Calculated properties

Crystal & Symmetry & Case & Method & Remark & Result \\
\hline
acetic acid adsorbed on amorphous SiO2 with 4.1 F per nm² & - & adsorbed as the whole molecule, 0.69 per square nanometre & r²SCAN+rVV10 & one small patch, and a learned potential made the glass; the surface is metastable, as it has a lower form & E_def(surface) 0.10 eV; E_def(adsorbate) 0.02 eV; E_int between the deformed adsorbate and surface -0.79 eV; nonlocal vdW term of the adsorption energy -0.40 eV \\
reaction (Cp)* → CHCHCHCHCH* on Si-terminated C49-TiSi2(021) (axes a < c < b) & - & - & r²SCAN+rVV10//rev-vdW-DF2 & the same calculation in rev-vdW-DF2 missed its lab check & E_a from the adsorbed reactant 0.88 eV \\
a 6-atom Ru cluster on a free monolayer of MoS2, with one top S in 16 missing & - & lowest form found, unreacted with the surface & HSE06+D3(BJ)//r²SCAN+rVV10 & the same calculation in r2SCAN+rVV10 missed its lab check; each separated part has a vacancy of its own & average adatom–adatom binding energy per atom of the cluster, isolated-adatom reference (positive = attractive) -0.87 eV \\
ruthenium & P6₃/mmc, no. 194 & vacancy-mediated jump of one Cr solute atom into an adjacent vacant Ru site, migration path of 2.64 Å, initial-to-final site vector (0.33, 0.67, 0.5) in crystal coordinates & r2SCAN & not checked against measurements & forward hop barrier 1.31 eV \\
MoCl(CO)₂⁺ → Cl⁺ + Mo(CO)₂ in the gas phase & - & - & ωB97M-V//ωB97X-D3(BJ) & not checked against measurements; a ground state's spin is unsure & D(0 K) 9.65 eV \\
4H-silicon carbide & P6₃mc, no. 186 & Be incorporated on the C sublattice (BeC), polytype 4H, cubic (k) C site, charge state -2, N_def = 1E20 cm^-3, direction-averaged, carrier scattering of phonons omitted & HSE06 (partly with r²SCAN force constants) + T-matrix and Boltzmann transport & the same calculation in r2SCAN missed its lab check on dopants that give free carriers; the defect's scattering is probably a little low; the change in the bonds probably reaches beyond the atoms calculated & κ_L (300 K, defect IFC perturbation only) 286 W m⁻¹ K⁻¹ \\
chlorine interstitial defect in a-Ga-Zn-O, Ga/Zn = 2/1 & - & where the charge -1 state is a chloride ion with Cl bound to one Ga at 2.29 Å and another at 2.60 Å, Fermi energy at the conduction band edge, relative to half a Cl₂ molecule & HSE06 (relaxed in HSE06) & a learned potential made the glass; not checked against measurements; one site in one model & energy of formation for charge state -1 -0.98 eV \\
gas-phase reaction Hhfac → CF3C(OH)CHCO + CF3 & - & Hhfac: hexafluoroacetylacetone (enol), hfac: hexafluoroacetylacetonate & RPBE//PBE0-D3(BJ) & not checked against measurements & heat of reaction, ΔH, at 298 K 309.5 kJ mol⁻¹ \\
β-Si3N4 & P63/m & interstitial Au, charge 0, spin 1/2, about C3h symmetry, nucleus: Au with 9 N at 2.54 to 2.88 Å and 3 Si at 2.70 Å, part of the defect and with the most spin & PBEsol on HSE06 geometries & - & spin density integrated over the atom's Voronoi cell 0.405 electrons \\
180° DW on (101̄0) in wurtzite-type BN & - & IDB* model of the zigzag inversion domain boundary, ε_11 = ε_22 = -4% (3 = polar axis) & HSE06 on r²SCAN+rVV10 geometries & not checked against measurements & domain wall formation energy per unit area 983.4 mJ/m² \\
adsorbed SiH₂Cl₂ on Si-terminated CoSi₂(111) & - & - & rev-vdW-DF2 & this method missed its lab check on binding energies & G_ads (harmonic), 10 Pa, 200 °C 0.81 eV; G_ads (harmonic), 10 Pa, 300 °C 1.04 eV; G_ads (harmonic), 10 Pa, 400 °C 1.26 eV \\
Br atom loss from gaseous YCl₂Br to form YCl₂ & - & - & B2GP-PLYP-D3(BJ)//ωB97X-D3(BJ) & not checked against measurements & BDE at 0 K 4.61 eV \\
Ge dangling bond (backed by three Ge) with added H near the interface of nitrided GeO2 on Ge(001) & - & 0.9 Å from interface 2 on the Ge side & HISS & one site in one model; a lower structure may be missing; not checked against measurements & binding energy E_b referenced to an isolated H atom, positive for a bound state, with the defect charge unchanged at 0 3.00 eV; H detachment energy to a free atom (electron chemical potential at the Ge valence band top, positive if bound) 3.00 eV; H detachment energy to a free atom (electron chemical potential at Ge midgap, positive if bound) 2.84 eV; hydrogen binding energy referenced to the free atom for a Fermi level at the germanium conduction band edge (positive when bound) 2.38 eV \\
transition state of the gas-phase ligand exchange Ta((CH3)3CN)(N(CH3)2)3 + Si2H6 → TaH((CH3)3CN)(N(CH3)2)2 + CH3N(CH3)SiH2SiH3 & - & reaction path with 2S+1 = 1 & ωB97X-D3(BJ) & - & distance between the Si and N atoms of the bond being made 1.89 Å; Mayer bond order of the incipient Si···N bond 0.74 \\
nickel disilicide & Fm3̄m, no. 225 & self-supporting film (orientation (111), thickness 1.24 nm), atomic layers: 12, termination: Si on Ni (both surfaces), as-cut outer layer spacing: 0.78 Å, adsorbate: O (ordered, top surface), coverage: 8 atoms/nm² & RPBE on rescaled r²SCAN geometries & this method missed its lab check on elements' work functions & (Φ_top + Φ_bottom)/2 5.40 eV \\
hexagonal gallium nitride & - & Na incorporated on the Ga sublattice (NaGa), charge 0, spin 1, about Cs symmetry, nucleus: Ga with 4 N at 1.93 to 1.94 Å, 1.94 Å from the atom with the most spin, mean of 2 alike, the lower in isotropic coupling's size of 2 such & HSE06 & - & ⁶⁹Ga nuclear quadrupole coupling eQV_zz/h 15.4 MHz; quadrupole asymmetry parameter 0.18; spin density integrated over the atom's Voronoi cell -0.007 electrons; s-orbital spin population in the atom's PAW sphere -0.006 electrons; p-orbital spin population in the atom's PAW sphere -0.012 electrons; d-orbital spin population in the atom's PAW sphere 0.009 electrons \\
a-InGaZnO₄ (cooling rate 270 K/ps) & - & O atom (bonded to 3 In and 1 Ga; 2.91 Å from the defect) at an O vacancy holding one H (charge -1; as H on metal; the missing O was bonded to 2 In and 1 Ga; nearest metals Zn at 1.7 Å, In at 2.0 Å, In at 2.5 Å, Zn at 3.0 Å and Ga at 3.5 Å) & HSE06 on r²SCAN geometries & such values missed their lab check; a learned potential made the glass; it may ionize in a larger cell; metals trap two of the electrons, and in HSE06 such forms are almost never as stable as charge +1 & ¹⁷O NMR quadrupolar coupling parameter C_Q 2.22 MHz \\
RuCpEt(CO)2 adsorbed on amorphous Al2O3 with 7.2 OH per nm² & - & adsorbed as the whole molecule, 0.90 per square nanometre & r²SCAN+rVV10 & one small patch, and a learned potential made the glass; the surface is metastable, as it has a lower form & net QTAIM charge of the adsorbate 0.00 e; adsorption-induced vacuum level shift -0.46 eV \\
gas-phase dissociative electron attachment e⁻ + HiPr-amd → (CH3)2CHNHC(CH3)NC(CH3)2 + H⁻ & - & parent molecule: N,N'-diisopropylacetamidine & ωB97M-V//ωB97X-D3(BJ) & not checked against measurements & thermodynamic threshold (T = 0 K) 2.95 eV \\
hydroxylated monoclinic HfO2(-111), with 2.3 terminal OH and 2.3 bridging OH per nm² & - & S atom (bonded to H and C, and to Hf of the surface; donating an H bond to O) of intact adsorbed EtSH, coverage 0.76 per nm² & PBEsol ΔSCF on r²SCAN+rVV10 geometries & not checked against measurements & shift in sulfur 2p3/2 binding energy from that of sulfur bonded to hydrogen and carbon in ethanethiol vapour -1.05 eV \\
vacant O site near the junction of HfO₂ with the (001) surface of Ge & - & 0.4 Å into the amorphous HfO2 from interface 1, the upper (001) face of Ge against HfO2, total charge +1, reaction: H in the O vacancy → the vacancy + H on a nearby anion & HSE06 + transition-state theory with a kT/h prefactor & one path at one site in one model; may include a change elsewhere in the stack; not checked against measurements & lg(k_f/s⁻¹), ZPE-corrected, at 125 °C 4.5; lg(k_f/s⁻¹), ZPE-corrected, at 400 °C 8.2; log10 k_r (s⁻¹, ZPE-corrected, T = 125 °C) -11.4; log10 k_r (s⁻¹, ZPE-corrected, T = 400 °C) -1.3 \\
H_i in an a-HfO₂ stack with TaN(001) electrodes on both sides & - & at interface 1, 2.1 Å away from the last atomic plane of the electrode, 8.0×10¹³ cm⁻² & LAK & one site in one model; another form of the defect shifts it differently; only its sign was checked against measurements & ΔΦ_B,n (> 0 when the effective work function increases) 0.11 eV \\
gaseous Mo(C2H4)(CO)4 & - & name: tetracarbonyl(ethylene)molybdenum & ωB97X-D3(BJ) & - & Mo partial atomic charge (Hirshfeld) 0.31 e; q_Hirshfeld(C2H4) -0.01 e; least positive Hirshfeld partial charge among the CO ligands -0.14 e; most positive stockholder (Hirshfeld) charge on a single carbon monoxide ligand -0.04 e \\
near-interface N-Si2 dangling bond in the Si₃N₄/Si(001) system & - & 0.1 Å into the amorphous Si3N4 from interface 1, total charge 0, reaction: N• + H2 → N-H + H & r²SCAN+rVV10 & one path at one site in one model; the released atom ends up bonded, not free; a carrier stays in the bands, so the reacting atoms have another charge; not checked against measurements & energy barrier from the initial state to the transition state 0.56 eV; reverse activation energy 1.33 eV; reaction energy, ΔE -0.77 eV \\